Calculated properties

Task: estimate the PBE result for CoNiCu (P3m1) (-2.4% uniaxial strain along [11-20]).
Answer: a 2.508 Å, unit cell dimension c 6.235 Å, calculated density 9.016 g/cm³, avg. NN distance rNN 2.443 Å, shortest Co nearest-neighbour distance 2.443 Å and longest Co bond length in the first coordination shell 2.568 Å

Q: What does PBEsol give for FeCo7 (P-6m2) (+1.6% biaxial strain in the (0001) plane)?
A: The a is 4.989 Å, the unit cell dimension c is 3.957 Å, the calculated density is 9.120 g/cm³, the avg. NN distance rNN is 2.446 Å, the shortest Fe nearest-neighbour distance is 2.451 Å and the longest Fe bond length in the first coordination shell is 2.494 Å.

Q: What does LDA give for LiBSe2 (P3m1) (-1.5% biaxial strain in the (0001) plane)?
A: The a is 3.453 Å, the unit cell dimension c is 6.500 Å, the calculated density is 4.348 g/cm³, the avg. NN distance rNN is 2.069 Å, the shortest Se nearest-neighbour distance is 1.890 Å and the longest Se bond length in the first coordination shell is 2.187 Å.

Q: What does PBE give for orthorhombic InAlN2 (Pmn2_1) (+1.5% (001) biaxial strain)?
A: The a is 3.373 Å, the lattice parameter b is 5.988 Å, the unit cell dimension c is 5.280 Å, the calculated density is 5.289 g/cm³, the avg. NN distance rNN is 1.975 Å and the shortest In nearest-neighbour distance is 2.159 Å.